Computed values

- Cs2KCrBr6 in Fm-3m: SevenNet-0 (machine-learned potential) elastic stiffness c11 28.88 GPa, elastic stiffness c12 6.13 GPa, elastic stiffness c44 -0.85 GPa
- Cs4ZnAs2 in R-3m: PET-OMat-S (machine-learned potential) elastic stiffness c11 14.83 GPa, elastic stiffness c12 10.54 GPa, elastic stiffness c13 6.19 GPa, elastic stiffness c33 25.82 GPa, elastic stiffness c44 -2.38 GPa